DFT results

With DFT-r2SCAN, we obtain for the monoclinic RuP4(010) surface (11.6-Å-thick slab) an electron affinity of 4.91 eV. With DFT-r2SCAN, we obtain for the Zn5Se3Te2(11-20) surface (No. 160) (6.2-Å-thick slab) an electron affinity of 3.51 eV. With r2SCAN+D3(BJ)+SOC, we obtain for the In2GaNSb2(11-20) surface (No. 156) (4.1-Å-thick slab) an electron affinity of 3.62 eV. With HSE06+D3, we obtain for a freestanding sheet of ZnB2C8N8 (No. 164) (thickness of 2 layers) an electron affinity of 4.30 eV. With r2SCAN+D3(BJ)-ATM, we obtain for the LiGaO2(110) surface (No. 122) (6.3-Å-thick slab) an electron affinity of 3.26 eV. With MS-PBEl, we obtain for the (010) surface of Ge5S2SeTe2 (Cm) (5.9 Å film) an electron affinity of 4.46 eV. With DFT-r2SCAN, we obtain for the EuAl2Ge2(11-20) surface (No. 164) (4.2-Å-thick slab) an electron affinity of 3.65 eV. Calculations on the CaLaCuTe3(010) surface (No. 11) (4.3-Å-thick slab) with DFT-HSE06 yield an electron affinity of 3.07 eV. Calculations on the (110) surface of GeSi3 (I-42d) (15.5 Å film, hydrogen-capped) with DFT-HSE06 yield an electron affinity of 3.45 eV. With mBEEF, we obtain for the Na3Tl2Br5(100) surface (No. 12) (6.3-Å-thick slab) an electron affinity of 2.98 eV. With DFT (LDA), we obtain for a freestanding sheet of Mg2VBr6 (No. 12) (thickness of 2 layers) an electron affinity of 3.69 eV. With HISS, we obtain for the Li2MnTeO6(100) surface (No. 5) (4.7-Å-thick slab) an electron affinity of 4.18 eV.